Calculations on rhombohedral Sn3Sb2SeI4 in R3m with r²SCAN+rVV10 yield a density of 5.42 g/cm³, an energy above competing phases of 44 meV/atom and a cohesive energy of 2.82 eV/atom. Calculations on rhombohedral CsCuCd2Ga6Sn8Te8 in R-3m with r²SCAN+rVV10 yield a density of 4.90 g/cm³, an energy above competing phases of 123 meV/atom, a cohesive energy of 3.03 eV/atom and a states at Fermi level of 0.07 per eV per atom. With r²SCAN+U, we obtain for cubic V4Si3O16 in I-43d a density of 2.08 g/cm³ and an energy above competing phases of 49 meV/atom. Calculations on trigonal In2GeS2 in P-3m1 with optB86b-vdW yield a density of 4.66 g/cm³ and an energy above competing phases of 24 meV/atom. Calculations on CdZnSb2 in P212121 with r²SCAN+rVV10 yield a density of 6.63 g/cm³, an energy above competing phases of 21 meV/atom and a cohesive energy of 2.20 eV/atom. Calculations on monoclinic BaMg16Zn15Te32 in C2 with HSEsol yield a density of 4.66 g/cm³ and an energy above competing phases of 44 meV/atom. Calculations on LiBiMgO4 in P4122 with r²SCAN+rVV10 yield a density of 6.07 g/cm³, an energy above competing phases of 33 meV/atom and a cohesive energy of 4.32 eV/atom. Calculations on cubic Yb6Cu22Al in Fm-3m with r²SCAN yield a density of 9.37 g/cm³, an energy above competing phases of 12 meV/atom, a cohesive energy of 3.69 eV/atom and a states at Fermi level of 0.46 per eV per atom. With r²SCAN+U, we obtain for Y7GeW8O32 in P1 a density of 7.33 g/cm³. Calculations on tetragonal KRh2HgPb5 in I4/mcm with r²SCAN yield a density of 9.65 g/cm³, an energy above competing phases of 53 meV/atom, a cohesive energy of 3.07 eV/atom and a states at Fermi level of 0.42 per eV per atom. Calculations on CeHf2ON3 in Pnma with r²SCAN yield a density of 10.08 g/cm³, an energy above competing phases of 74 meV/atom and a cohesive energy of 7.12 eV/atom. With r²SCAN, we obtain for ZrNbNi6 in Pmm2 a density of 8.94 g/cm³, a cohesive energy of 5.32 eV/atom and a states at Fermi level of 0.573 per eV per atom. Calculations on CaRu2O6 in P-31m with r²SCAN yield a density of 4.93 g/cm³, an energy above competing phases of -43 meV/atom and a cohesive energy of 5.18 eV/atom. With r²SCAN+rVV10, we obtain for monoclinic ordered GeTe0.75S0.25 in P2/c a density of 5.70 g/cm³, an energy above competing phases of 79 meV/atom and a cohesive energy of 3.40 eV/atom. With r²SCAN, we obtain for tetragonal ordered Ba0.5Ca0.5 in P4/mmm a density of 2.72 g/cm³, a cohesive energy of 2.02 eV/atom and a states at Fermi level of 0.919 per eV per atom. Calculations on tetragonal Ti6C5O in P4/mmm with GGA-PBEsol yield a density of 5.11 g/cm³, an energy above competing phases of 41 meV/atom and a states at Fermi level of 0.24 per eV per atom. With r²SCAN, we obtain for orthorhombic InGeSiAs in I212121 a density of 4.91 g/cm³, an energy above competing phases of 103 meV/atom and a cohesive energy of 3.54 eV/atom. With r²SCAN+rVV10, we obtain for K2Ba3Hf2O5ClF5 in P4mm a density of 5.68 g/cm³, an energy above competing phases of 33 meV/atom and a cohesive energy of 5.96 eV/atom. Calculations on monoclinic NiTc2O8 in C2/m with r²SCAN+U+rVV10 yield a density of 4.04 g/cm³ and an energy above competing phases of -96 meV/atom. Calculations on CoTeSe in Pca21 with r²SCAN yield a density of 7.62 g/cm³, an energy above competing phases of 27 meV/atom, a cohesive energy of 3.40 eV/atom and a states at Fermi level of 0.29 per eV per atom. With r²SCAN, we obtain for Li2Cu2SiTe4 in Pnma a density of 5.04 g/cm³, an energy above competing phases of 34 meV/atom and a cohesive energy of 3.20 eV/atom. With r²SCAN, we obtain for monoclinic NaSi in C2/c a density of 1.81 g/cm³, an energy above competing phases of -63 meV/atom and a cohesive energy of 2.95 eV/atom. Calculations on trigonal GeSi5C6 in P31m with r²SCAN+rVV10 yield a density of 3.74 g/cm³, an energy above competing phases of 62 meV/atom and a cohesive energy of 6.41 eV/atom. With r²SCAN+rVV10, we obtain for triclinic K7Ga9S16 in P-1 a density of 3.01 g/cm³, an energy above competing phases of 29 meV/atom and a cohesive energy of 3.76 eV/atom.